DFT-r2SCAN gives CsAg(SeO4)2 (space group C2/m) an a-axis lattice thermal conductivity at 300 K (r2SCAN, phonon BTE) of 0.66 W m⁻¹ K⁻¹, a lattice thermal conductivity along the b axis at 300 K (BTE, r2SCAN) of 2.43 W m⁻¹ K⁻¹, a lattice thermal conductivity along the c axis at 300 K (BTE, r2SCAN) of 0.40 W m⁻¹ K⁻¹, a Λ at κ_cum/κ_L = 0.5 (r2SCAN phonon BTE, 300 K) of 3.5 nm, an isotopically pure average lattice thermal conductivity at 300 K (r2SCAN, BTE) of 1.19 W m⁻¹ K⁻¹ and a Γ_4ph/Γ_total of heat-carrying phonons at 300 K (r2SCAN, BTE) of 29.0 %.